Calculated properties

ordered InP0.8Sb0.2, film, in (010) orientation,, ~11 Å thick ({110} of the parent cubic lattice) | TASK | ionization energy: 4.8 eV
BaPd2Ge (R-3m), (11-20) facet, thickness t = 13.1 Å | DFT (r2SCAN) | mean distance to the nearest neighbour: 2.719 Å | distance between the film's outermost nuclei: 11.52 Å | shortest distance between two atoms: 2.517 Å
Hf6AgSb2 (P-62m), (10-10) surface, 6.7 Å film | SevenNet-l3i5 (machine-learned potential) | surface energy: 1.0 J/m2
Hf2Zr2CoRuSi4 (Cm) | DFT (PBEsol) | energy of formation: -0.9 eV/atom
Ca2AgSi3 (Fmmm), Pt substituting for Ag, 1 in 4 | DFT-LDA | density of states within about 0.4 eV of the Fermi level: 0.271 states/eV per atom
In4NPAs2 (Pm) | hybrid DFT (HSE06) | theoretical gap between filled and empty levels: 0.078 eV
In3Al2PAs4 (Imm2), (100) surface, 4.1 Å film | DFT-LDA | ionization energy: 5.4 eV
Ba2UMnO6 (Fm-3m) | hybrid DFT (HSE06) (remark: doubtful) | theoretical widest gap near the Fermi level: 1.782 eV
AuGa (Pnma), (110) surface, 4.7 Å film | hybrid DFT (HSE06) | theoretical band gap: 0.0 eV; vs lab value: bulk AuGa (B31, Pnma): band gap = 0 eV (a metal, no gap)
MoPd12 (Im-3) | PET-OMat-S (machine-learned potential) | energy of formation: 0.0 eV/atom
MgRh2PdB (P2/m), palladium-site gold, 1 out of 6 | r2SCAN+SOC | density of states within about 0.4 eV of the Fermi level: 0.708 states/eV per atom
Mg4MnPd5 (P4/mmm), (110) facet, thickness t = 8.5 Å | HSE12s (remark: not the ground state; doubtful) | density of states within about 0.2 eV of the Fermi level: 0.294 states/eV per atom
Hf5CN4 (C2/m), (100) facet, thickness t = 9.2 Å | DFT (r2SCAN) | density of states within about 0.2 eV of the Fermi level: 0.254 states/eV per atom
Sr3AuSn3 (P-1), neutral helium at an interstitial site, 28-atom simulation cell, with respect to the elemental phases | hybrid DFT (HSE06) (remark: doubtful: it includes the strain energy of another functional's geometry) | defect formation energy: 0.7 eV
CaRh2Si2 (I4/mmm), silicon-site germanium, 1 out of 10 | DFT (r2SCAN) | substitution energy: 0.4 eV
Mo2C (P-31m), molybdenum-site cobalt, 1 out of 18 | hybrid DFT (HSE06) | density of states within about 0.4 eV of the Fermi level: 0.466 states/eV per atom
MgSnP (P4/nmm), (100) surface, 4.4 Å film | DFT (PBEsol) | surface energy: 0.6 J/m2
YIrGe (Pnma), (010) facet, thickness t = 8.5 Å | r2SCAN+SOC | surface energy: 1.6 J/m2
Ir2NiGe4 (C2/m), (110) surface, 10.1 Å film | DFT (r2SCAN) | density of states within about 0.2 eV of the Fermi level: 0.438 states/eV per atom
Hf3NbCN2 (I4mm), (100) facet, thickness t = 4.5 Å | PBEsol+DMFT | largest lasting moment of a d shell in the paramagnet: 0.113 μB | largest instantaneous moment of a d shell: 1.651 μB | mass enhancement of the quasiparticles: 1.051
Ba4GeP (P4/mmm), phosphorus-site chlorine, 1 out of 4 | DFT (r2SCAN) | density of states within about 0.4 eV of the Fermi level: 0.596 states/eV per atom
Cu2CdSnSSe3 (Cm), selenium-site iodine (site 2 of 2), 1 out of 12 | DFT (r2SCAN) | substitution energy: 1.0 eV
Ag4Au4Sn (Imm2) | SevenNet-l3i5 (machine-learned potential) | transverse speed of sound in a polycrystal: 0.901 km/s | elastic Debye temperature: 115.1 K
Sc4IrNi2 (R-3m) | mBEEF (remark: doubtful: it includes the strain energy of another functional's geometry) | energy of formation: -0.6 eV/atom
W2CrTeO12 (P1), neutral oxygen self-interstitial, 32-atom simulation cell, with respect to the elemental phases | BEEF-vdW (remark: doubtful: it includes the strain energy of another functional's geometry) | defect formation energy: 2.1 eV
Ti5ZnAl2 (C2/m), aluminum-site cadmium, 1 out of 8 | hybrid DFT (HSE06) | substitution energy: 1.2 eV
IrAl6Si2 (P-62m) | DFT-LDA | density of states within about 0.2 eV of the Fermi level: 0.211 states/eV per atom
HfTiNbN3 (P3m1) | MACE-MPA-0 (machine-learned potential) | shear modulus (Hill average): 124.7 GPa | Young's modulus (Hill average): 324.2 GPa | elastic constant C11: 433.0 GPa | elastic constant C12: 178.9 GPa | elastic constant C13: 208.2 GPa | elastic constant C33: 373.1 GPa
SrCaScCuO6 (F-43m) | SevenNet-0 (machine-learned potential) | highest zone-centre vibration of the computed cell: 724.1 cm⁻¹
La3Pd8Cu (Cm), neutral lanthanum vacancy defect (next to 4 La and 12 Pd), 36-atom simulation cell, with respect to the elemental phases | r2SCAN+SOC (remark: doubtful: it includes the strain energy of another functional's geometry) | defect formation energy: 2.6 eV
Sc3Cu2Ga3 (Cmcm), gallium-site tin (10-fold site), 1 out of 18 | DFT-LDA (remark: doubtful: it includes the strain energy of another functional's geometry) | substitution energy: 0.3 eV
L21 MnRu2Ga, (110) facet, thickness t = 6.3 Å | DFT (PBEsol) (remark: not the ground state) | surface energy: 2.6 J/m2